TM predicts that ZrCuSn [P-6m2] (constrained to the ZrCuGa lattice) has a DOS within ~0.4 eV of E_F of 0.397 states/eV per atom.

OFR2 gives Pt6SnPb5 [R32] (-2.25% (0001) biaxial strain, out-of-plane dimension fixed) a DOS within ~0.4 eV of E_F of 0.426 states/eV per atom, a ΔE vs. the undeformed cell of 18.99 meV per atom and a direction-averaged in-plane stress σ_ip (positive for tension) of -6.611 GPa.

r2SCAN meta-GGA predicts that iron distannide [Fmmm] has a DOS within ~0.4 eV of E_F of 0.395 states/eV per atom and a largest local magnetic moment (spin contribution) of 2.523 Bohr magnetons. In the lab, FeSn2 (tetragonal, I4/mcm) shows an ordered moment of 1.6 μB (for Fe, neutron diffraction).

DFT-LDA gives V6GeSn5 [P3m1] (remark: doubtful) a DOS within ~0.4 eV of E_F of 0.867 states/eV per atom, a degree of spin polarisation around E_F of -0.93 % and a largest local magnetic moment (spin contribution) of 1.414 Bohr magnetons.

HSE06 hybrid DFT predicts that ordered Ba0.5Sr0.5NiSi [Imma] has a DOS within ~0.4 eV of E_F of 0.521 states/eV per atom, a frequency of the highest optical mode at Γ in the computed cell of 353.4 cm⁻¹ and an energy of mixing ΔE_mix (reference states: BaNiSi and SrNiSi, both in space group P4/nmm) of -0.051 meV per atom.

DFT-LDA gives Y6Zn2AlIn3 [I4mm] a DOS within ~0.4 eV of E_F of 0.642 states/eV per atom.

DFT (PBEsol) predicts that MgMoSe4 [P2/c] has a DOS within ~0.4 eV of E_F of 0.468 states/eV per atom, a G_Hill of 14.76 GPa, a Young's modulus E in the Hill approximation of 40.49 GPa, a VRH Poisson's ratio of 0.372, an aggregate compressional wave velocity V_P of 3.699 km/s and a shear sound speed (polycrystalline) of 1.669 km/s.

r2SCAN+D3(BJ)-ATM gives Nb2Ir3Pt3 [Fmmm] a DOS within ~0.4 eV of E_F of 0.544 states/eV per atom and an energy of mixing ΔE_mix (reference states: NbIr3 and NbPt3, both in space group Pm-3m) of -2.961 meV per atom.

AM05 gives CoRuPd2Si2 [P-4m2] a DOS within ~0.4 eV of E_F of 0.834 states/eV per atom, a degree of spin polarisation around E_F of -41.14 % and a largest local magnetic moment (spin contribution) of 1.139 Bohr magnetons.

TM predicts that HfNbSn [Fmm2] has a DOS within ~0.4 eV of E_F of 0.794 states/eV per atom and an energy of mixing ΔE_mix (reference states: Nb2Sn and Hf2Sn, both in space group I4/mmm) of 9.569 meV per atom.

HSE06 hybrid DFT predicts that La2Ru2SiGe [Imma] has a DOS within ~0.4 eV of E_F of 0.563 states/eV per atom, a G_Hill of 44.02 GPa, a Young's modulus E in the Hill approximation of 109.2 GPa, a frequency of the highest optical mode at Γ in the computed cell of 356.2 cm⁻¹, an energy of mixing ΔE_mix (reference states: LaRuGe and LaRuSi, both in space group P4/nmm) of -0.336 meV per atom and a VRH Poisson's ratio of 0.240.

HISS gives ordered LaYP0.5Sb0.5Bi [P2/m] a DOS within ~0.4 eV of E_F of 0.091 states/eV per atom, a frequency of the highest optical mode at Γ in the computed cell of 225.8 cm⁻¹ and an energy of mixing ΔE_mix (reference states: La4PSbBi2 and Y4PSbBi2, both in space group P2/m) of 25.46 meV per atom.